Calculated properties

formula, space group, system, functional, lowest ω_opt(Γ) (< 0 if imaginary) [cm^-1], ε∞ (isotropic average), zero-frequency electronic refractive index (directional average), ne − no
Cs₂NaInH₆, "Fm3̄m, No. 225", at 1.5 GPa, GGA-PBEsol, 81.60, 4.257, 2.063, 0.000